DFT results

Crystal & Space group & Case & Functional & Remark & Result \\
\hline
W3B2 & P4/mbm, no. 127 & (101)-oriented surface, 8.4 Å thin film & r²SCAN & - & surface energy 3.47 J m-2 \\
CdSe & Fm-3m, no. 225 & Zr-for-Cd substitution (ZrCd), substitution level 1/27 & GGA-PBEsol & - & substitution energy E_sub -2.43 eV \\
K2PbSSe & P21/m & - & r²SCAN & - & me* 0.48 m0 \\
In2GaP2Sb & Imm2, no. 44 & - & PET-OMat-S (machine-learned potential) & - & G_VRH 30.70 GPa; Young's modulus E in the Hill approximation 77.23 GPa; Voigt-Reuss-Hill Poisson ratio ν_VRH 0.258; empirically predicted hardness HV 4.635 GPa; longitudinal acoustic velocity (polycrystalline average) 4.392 km s⁻¹; shear sound speed (polycrystalline) 2.508 km s⁻¹ \\
ordered CdS0.6Se0.4 & Immm, no. 71 & neutral missing S atom (VS) (site 1 of 2), 30-atom supercell, referenced to the pure elements & GGA-PBEsol & - & ΔEf 2.01 eV \\
D022 VPd3 & - & (100)-oriented surface, 3.8 Å thin film & BLYP & not the ground state & near-Fermi-level density of states (DOS, window half-width ≈ 0.2 eV) 1.336 states/eV per atom; spin polarization P close to the Fermi level 52.24 %; maximum site-projected spin moment 1.798 Bohr magnetons \\
BaMnPtO6 & P312, no. 149 & neutral O self-interstitial (O(i)), supercell of 27 atoms & GGA-PBEsol & - & calculated largest Eg near the Fermi energy 0.399 eV; calculated HOMO-LUMO energy gap ΔEHL 0.000 eV \\
Al6P2As3Sb & P3m1, no. 156 & Te-for-As substitution (TeAs) (site 3 of 3), substitution level 1/12 & HSE & - & substitution energy E_sub 1.48 eV \\
RuAg6Ir2 & Immm, no. 71 & - & optB88-vdW & - & near-Fermi-level density of states (DOS, window half-width ≈ 0.4 eV) 0.922 states/eV per atom \\
In3PAsSb & Pmm2, no. 25 & - & vdW-DF & - & calculated HOMO-LUMO energy gap ΔEHL 0.000 eV \\
α-Ta2C & - & - & HISS & - & near-Fermi-level density of states (DOS, window half-width ≈ 0.4 eV) 0.165 states/eV per atom \\
La4PdNi & P4/mcc, no. 124 & (101)-oriented surface, 4.7 Å thin film & HSE & - & calculated VBM–CBM gap 0.00 eV \\
Al5AsSe4 & Immm, no. 71 & - & DFT-LDA & - & formation energy per atom -0.50 eV/atom \\
RhPtGe2 & Pmn21, no. 31 & (010)-oriented surface, 5.5 Å thin film & r2SCAN+SOC & - & electron work function 4.85 eV \\
Mg2Pt3Si & R-3m & - & r²SCAN & - & near-Fermi-level density of states (DOS, window half-width ≈ 0.4 eV) 0.248 states/eV per atom \\
PdPtGe & P63mc & (10-10) surface, 7.1 Å film & r²SCAN & - & electron work function 4.58 eV \\
CaMn2Bi2 & P-3m1, no. 164 & Ag-for-Mn substitution (AgMn), substitution level 1/12 & r²SCAN & doubtful: the moment doesn't fit the electron count, so bands are partly filled on this k-mesh & net spin magnetisation per cell 5.118 Bohr magnetons; maximum site-projected spin moment 4.471 Bohr magnetons \\
fergusonite YNbO4 & - & La-for-Nb substitution (LaNb), substitution level 1/4 & GGA-PBEsol & - & net spin magnetisation per cell 2 Bohr magnetons; maximum site-projected spin moment 0.420 Bohr magnetons \\
Zr2Ni2Au & P4/mbm & (101) surface, 10.4 Å film & HSE12s & - & calculated VBM–CBM gap 0.00 eV \\
VWIr2 & P4/mmm, no. 123 & neutral antisite Ir on the vanadium sublattice (Ir(V)), supercell of 32 atoms & r²SCAN & - & avg. 1NN radial relaxation around the defect (+ outward, − inward) 0.002 angstrom; maximum change in position of a host atom 0.041 angstrom \\
Cr3Au5 & Cmmm & - & v2-sregTM & not the ground state & near-Fermi-level density of states (DOS, window half-width ≈ 0.4 eV) 0.744 states/eV per atom; spin polarization P close to the Fermi level 45.48 %; maximum site-projected spin moment 3.769 Bohr magnetons \\
YPd4Sb2 & P42/mnm & (001) surface, 10.8 Å film & rMS-RPBEl & - & near-Fermi-level density of states (DOS, window half-width ≈ 0.2 eV) 0.585 states/eV per atom \\
LaY3Pd12 & P4/mmm, no. 123 & neutral Pd self-interstitial (Pd(i)), supercell of 32 atoms & mBEEF & - & near-Fermi-level density of states (DOS, window half-width ≈ 0.4 eV) 0.453 states/eV per atom \\
La2VIr4Si3 & P-4m2, no. 115 & neutral missing Ir atom (Va(Ir)) (site 2 of 3), 30-atom supercell, referenced to the pure elements & PET-OMat-S (machine-learned potential) & - & ΔEf 2.56 eV \\